DFT results

Crystal  Space group  System  Functional  Defect formation enthalpy with the Fermi energy at midgap [eV]
TlAlGeS₃  P2₁/m  magnesium dopant on an aluminum site (Mg_Al), under the most favorable growth conditions for the defect  r2SCAN with HSE06 band edges  -0.13